The (100) facet of MgB2C2 in #60 was studied in r2SCAN meta-GGA, where its surface energy σ equals 1.52 J m-2.
Within r²SCAN+rVV10, the (010) surface of LiAlTe2 in Pna21 (against: water) is found to have an IE (semilocal DFT) of 5.81 eV and an electron affinity χ from a semilocal functional of 3.15 eV.
Co5Ta4Sb5 in #82 was studied in r2SCAN meta-GGA, where its bulk elastic modulus equals 160 GPa.
Within r2SCAN meta-GGA, HfAg2O3 in #157 is found to have a magnetic moment per atom of 0.00 Bohr magnetons per atom.